Computed values

crystal & symmetry & functional & remark & result \\
\hline
hexagonal Ba$_2$NiCuP$_2$ (barium nickel copper phosphide) & P$\bar{6}$m2 & DFT-r2SCAN & - & elastic constant (C11) 122 GPa; elastic constant (C12) 48.5 GPa; elastic constant (C13) 38.7 GPa; elastic constant (C33) 125 GPa; elastic constant (C44) 36.9 GPa \\
hexagonal ScNiSb (scandium nickel antimonide) & P6$_3$/mmc & DFT-r2SCAN & - & unscreened plasma energy of free electrons 3.28 eV; least unscreened plasma energy over polarisations 3.05 eV; lowest plasmon 16.13 eV; sunlight absorbed by an opaque piece 51 %; daylight through a 10 nm film 31 %; width of hyperbolic range 0.00 eV \\
orthorhombic HfNiGa$_2$ intermetallic & Cmcm & DFT-r2SCAN & - & electrons per atom (filled shells, Ga 4p) 2.4; band centre from the Fermi level (filled shells, Ga 4p) -4.06 eV \\
monoclinic Tl$_2$Se$_5$ (thallium selenide) & C2/m & r2SCAN + SOC & - & valence spin splitting 0.00 meV; valence spin splitting coefficient α 0.00 eV Å; conduction spin splitting 0.00 meV; conduction spin splitting coefficient α 0.00 eV Å \\
orthorhombic Sr$_2$Rh$_3$Sn$_5$ intermetallic & Ibam & DFT-r2SCAN & - & mean Bader charge (Sr) 1.37 e; mean Bader charge (Rh) -0.95 e; mean Bader charge (Sn) 0.02 e \\
hexagonal Y$_6$FeIn$_2$ intermetallic & P$\bar{6}$2m & DFT-r2SCAN & - & volume 28 Å³/atom \\
cubic YZrIr$_4$ intermetallic & F$\bar{4}$3m & DFT-r2SCAN & - & nearest neighbours (Ir–Ir) 2.63 Å; nearest neighbours (Y–Ir) 3.09 Å; nearest neighbours (Zr–Ir) 3.09 Å \\
VMoNi & P4/nmm & DFT-r2SCAN & metallic, and in good metals electrons carry most of the heat & bulk over shear modulus 2.42; longitudinal sound speed 6.51 km/s; transverse sound speed 3.36 km/s; mean sound speed 3.76 km/s; Debye temperature 475 K; minimum lattice thermal conductivity 1.3 W/(m K) \\